Crystal, Space group, System, Method, Remark, Result, lab value
bare monoclinic HfO2(001), -, "C atom (in C5H7O2; bonded to O and 2 C; one of 2 alike) of reacted acetylacetone (enol) (split into C5H7O2 (on Hf) and H (on O)), coverage 0.95 per nm²", r2SCAN on r2SCAN+rVV10 geometries, "the surface is metastable, as it has a lower form; other products may be lower", net Bader charge of the carbon atom in the ground state 0.76 e; full span of initial-state C 1s XPS shifts within the set of like atoms (highest − lowest) 0.06 eV, -
"heavily hydrogen-doped ZnO (P63mc, 2.78% of the oxygen replaced, 1.2×10²¹ dopant atoms/cm³)", -, "periodic array of neutral dopants, at the undoped r2SCAN lattice, site symmetry 3m, no spin-orbit coupling", TASK on r2SCAN geometries, "not checked against measurements; another form is close in energy, and other methods may prefer it", number of free electrons per dopant atom 1, -
Cl on O's site in amorphous In-Ga-Zn oxide (In:Ga:Zn = 3:2:1), -, "at an O site originally bonded to Ga at 1.84 Å, In at 2.08 Å, In at 2.11 Å, Fermi level at the conduction band minimum, against ½Cl2 and ½O2", HSE06 (relaxed in HSE06), a learned potential made the glass; not checked against measurements; one site in one model, ΔE_f (charge +1) 1.84 eV, -
Ru (101̄0), P6₃/mmc, "unreconstructed, terrace ending in a close pair of planes", LDA on rescaled PBEsol geometries, not checked against measurements, work function 5.14 eV, "Ru (hcp, P63/mmc): work function 5.14 eV (single crystal, (10-10) face)"
alpha-quartz SiO₂, -, "interstitial Li, net spin 1 μB at charge 0 and 0 μB at charge -1", HISS, one charge is never the lowest (negative U); one vibration describes it poorly; such values missed their lab check, "HR factor, q = 0, starting at the q = -1 geometry 35; effective harmonic phonon energy of the q = 0 potential energy curve in the 0/-1 configuration coordinate diagram 60 meV; HR factor, q = -1, starting at the q = 0 geometry 66; effective harmonic phonon energy of the q = -1 potential energy curve in the 0/-1 configuration coordinate diagram 39 meV; full width at half maximum of the emission band at 0 K for hole capture at charge -1 0.59 eV", -
4H-SiC, P63mc, "Si on C's site next to a vacancy of C, 4H polytype, charge -1, spin 1/2, on the quasi-cubic site of C and the quasi-cubic site of C, about C1 symmetry, nucleus: C with 4 Si at 1.86 to 1.90 Å, 4.79 Å from the atom with the most spin", HSE06, -, isotropic HFCC for ¹³C 12.2 MHz; anisotropic ¹³C HFC A_aniso (A∥ = A_iso + 2A_aniso) 1.88 MHz; N↑ − N↓ in the atom's Voronoi cell 0.018 electrons; l = 0 projected spin population in the atom's PAW sphere 0.002 electrons; p-projected spin magnetization within the atom's PAW sphere 0.009 electrons, -
amorphous In-Ga-Zn-O (In:Ga:Zn = 1:1:4), -, "Ga atom (neighbours O at 1.81, 1.87 and 1.89 Å; H at 1.53 Å; nearest metal Ga at 3.04 Å; 1.53 Å from the defect) at interstitial H (charge -1; as H on metal; nearest metals Ga at 1.5 Å, In at 2.3 Å, Zn at 2.5 Å, Zn at 2.5 Å and Zn at 3.1 Å)", r2SCAN ΔSCF, "not checked against measurements; a learned potential made the glass; usually not the lowest form at this charge; includes a lasting rearrangement of the glass; without the cell's charged background, about 0.2 eV higher per unit of positive charge", Ga 2p XPS binding energy shift vs. the mean over Ga atoms in the defect-free film -0.39 eV, -
amorphous Si₃N₄ with 4.3×10¹⁴ cm⁻² NH₂ and 4.3×10¹⁴ cm⁻² NH, -, "reaction N-H* + AsH3 → N-AsH2* + H2, 1.16 nm² cell, gas at 10 Pa", transition-state theory on optB88-vdW//r2SCAN+rVV10, r2SCAN+rVV10 missed its lab check on sticking probabilities; its edge-sharing tetrahedra may be unusually reactive; one patch of a glass that a learned potential made; the saddle covers only part of the step; the slab has a lower form, "log10 of the surface reaction rate constant relative to the adsorbed state, k in s⁻¹, T = 250 °C -9.4", -
an extra Ni atom in hydrogenated amorphous silicon nitride (SiN:H) with 20% H, -, "charge +3, Fermi level at mid-gap, mean over cells' lowest sites", r2SCAN+rVV10 on r2SCAN geometries, not checked against measurements; the glass is a bond-switching model; charge or spin leaves the guest in some cells; the guest binds to a flaw of the glass in some cells, dissolution energy relative to bulk Ni 5.68 eV; E_sol (ref. free Ni atom) 0.83 eV, -
antiperovskite Ti₃InC, -, r2SCAN structure, HSE06, -, G/A (ballistic) across (001) 0.463 ×10¹⁵ S/m²; G/A (ballistic) across (110) 0.433 ×10¹⁵ S/m²; G/A (ballistic) across (111) 0.431 ×10¹⁵ S/m², -
"Cu native-oxide surrogate, Cu₂O(100) with 5.6 bridging OH per square nanometer", -, "reaction Mo(cht)(CO)3 → Mo(cht)(CO)2* + CO (Mo(cht)(CO)3 = tricarbonyl(cycloheptatriene)molybdenum), 1.43 nm² cell, gas at 10 Pa", transition-state theory on rev-vdW-DF2//r2SCAN+rVV10, this method missed its lab check on sticking probabilities, "base-10 logarithm of the per-site net rate in s⁻¹ at 150 °C, assuming no competing reactions -11.3; base-10 logarithm of the per-site net rate in s⁻¹ at 250 °C, assuming no competing reactions -9.5; base-10 logarithm of the per-site net rate in s⁻¹ at 350 °C, assuming no competing reactions -8.2; base-10 logarithm of the per-site net rate in s⁻¹ at 450 °C, assuming no competing reactions -7.3", -
non-defect O atom near the interface of a-InGaZnO₄ with an a-SiO₂ overlayer, -, "2.2 Å into the amorphous InGaZnO4 from interface 2, total charge +1, reaction: O-H → H on another O, sought towards the channel's middle", r2SCAN + transition-state theory with a kT/h prefactor, one path at one site in one model; not checked against measurements, log10 of the forward rate constant (s⁻¹) from the ZPE-corrected barrier at 125 °C 6.5; log10 of the forward rate constant (s⁻¹) from the ZPE-corrected barrier at 400 °C 9.3, -
rhombohedral LaAlO3, R-3c, "interstitial F, in the lowest form on its migration path", HSE06, "rough, as the host's stress is far from linear; a rival form or path lies close; depends on the cell's size; not checked against measurements", "ΔV_rel (q = -1, E_F = E_V) 13.9 Å^3; charge-state -1 relaxation volume, Fermi level pinned to the conduction band edge 15.4 Å^3", -
H-terminated Si(100)-(2×1) (one H per dimer atom), -, "surface Si atom (bonded to 3 Si, and to Hf of the adsorbate; level with the adsorbate-free surface's top heavy atom) beside the adsorbed product of the step Si-H* + HfBr4 → Si-HfBr3* + HBr, coverage 0.85 per nm²", PBEsol ΔSCF on r2SCAN+rVV10 geometries, "its lab check passed, but had no case like this; the product may have lower forms", BE(Si 2p3/2) relative to E_vac of the surface prior to adsorption (single-line experimental calibration) 103.80 eV; Si 2p3/2 core-level shift with respect to the substrate line -0.19 eV, -
MoO₂ adsorbed on O-precovered Mo(110) with 10.7 O atoms per nm², -, 1.12 nm² cell, RPBE//rev-vdW-DF2, "the same calculation in rev-vdW-DF2 missed its lab check on clean surfaces; the layer rearranges into a higher form than its reference, and a lower one may exist; the layer has a lower arrangement that the search missed", "surface binding energy of the adsorbate, E_b (negative if bound) -2.90 eV", -
"Zr–Hg pair (neutral atoms, isolated)", -, "lowest electronic state found, relative to the separate atoms", scalar-relativistic MP2, not checked against measurements, interaction energy ΔE_int at 2.6 Å 0.157 eV; interaction energy ΔE_int at 2.8 Å -0.073 eV, -